Computed values

O trapped at a vacancy of Ru in RuTi in Pm-3m (O next to 1 Ru and 4 Ti, including the vacancy's formation, O taken from O2 gas, removed Ru referred to the pure element) was studied in RPBE on rescaled r²SCAN geometries (remark: not checked against measurements), where its dissolution energy neglecting zero-point vibrations equals -0.90 eV and its solution energy including r2SCAN zero-point energy equals -0.86 eV.

Within r²SCAN+rVV10 on rescaled r²SCAN geometries, interstitial Cl in TiB2 in P6/mmm (most stable site, Cl next to 1 B and 3 Ti, Cl taken from Cl2 gas) (remark: not checked against measurements) is found to have a dissolution energy neglecting zero-point vibrations of 11.88 eV and a solution energy including r2SCAN zero-point energy of 11.96 eV.

Sn on Al's site in Ti2AlN in P63/mmc was studied in RPBE on r²SCAN geometries (remark: not checked against measurements), where its solution energy of Sn relative to bulk Sn and bulk Al equals 0.13 eV.

Within PBEsol on rescaled r²SCAN geometries, Br trapped at a vacancy of Ru in cubic RuAl (ruthenium monoaluminide) in Pm-3m (Br coordination: 8 Al + 6 Ru, vacancy E_f included, Br ref.: HBr with H2 evolved, Ru ref.: pure element) (remark: not checked against measurements) is found to have a dissolution energy neglecting zero-point vibrations of 3.61 eV and a solution energy including r2SCAN zero-point energy of 3.60 eV.

Within DD-PBE0 on r²SCAN geometries, a single interstitial Mo atom in a-SrTiO3 (defect charge +2, EF at mid-gap, mean over cells (lowest-energy site in each)) (remark: not checked against measurements; a learned potential made the glass; charge or spin leaves the guest in some cells) is found to have an E_sol (ref. free Mo atom) of -4.93 eV.

Within r2SCAN, Hf incorporated on the Mo sublattice (Hf_Mo) in orthorhombic Mo2C (molybdenum hemicarbide) in Pbcn (rich limits from the elemental reference phases or the onset of spontaneous vacancy formation, neglecting secondary compound phases) (remark: not checked against measurements) is found to have a solution energy of Hf under Mo-rich conditions, relative to bulk Hf of -1.14 eV and a solution energy of Hf under C-rich conditions, relative to bulk Hf of -1.39 eV.

Interstitial Mn (Mn_i) in tetragonal W2N (ditungsten nitride) in I41/amd was studied in RPBE on r²SCAN geometries (remark: not checked against measurements; the host's order may not be its lowest), where its Mn defect formation energy (reference: elemental bulk Mn) equals 4.41 eV.

one extra Sc atom in amorphous SiC:H containing 42% H (defect charge +1, EF at mid-gap, mean over cells (lowest-energy site in each)) was studied in r2SCAN (remark: not checked against measurements; the glass is a bond-switching model; the glass settled further in some cells), where its formation energy in the Sc-rich limit (bulk Sc reference) equals 0.42 eV and its E_sol (ref. free Sc atom) equals -3.59 eV.

Within r²SCAN on r²SCAN+rVV10 geometries, one HF molecule in normal-density SiO2 continuous random network generated by bond switching (lowest-energy solute site in one amorphous cell, centred 2.64 Å from the nearest atom of the solute-free host, minimum solute–host separation r(H–O) = 1.75 Å) (remark: not checked against measurements; the glass is a bond-switching model) is found to have a solution energy (relative to the free gas, negative if bound) of -0.36 eV.

Within PBEsol on r²SCAN geometries, Hf incorporated on the Ni sublattice (Hf_Ni) in cubic Ni3Si (trinickel silicide) in Pm-3m (remark: not checked against measurements) is found to have a solution energy of Hf relative to bulk Hf and bulk Ni of 0.81 eV.

Interstitial C (C_i) in cubic AlMo3 in Pm-3n (most stable position, C coordination: 4 Mo + 2 Al, C precursor: CH4, by-product: H2) was studied in PBEsol on rescaled r²SCAN geometries (remark: not checked against measurements), where its dissolution energy neglecting zero-point vibrations equals 3.84 eV and its solution energy including r2SCAN zero-point energy equals 3.29 eV.

Be incorporated on the Al sublattice (Be_Al) in cubic AlOs in Pm-3m was studied in PBEsol on r²SCAN geometries (remark: not checked against measurements), where its solution energy of Be relative to bulk Be and bulk Al equals 1.09 eV.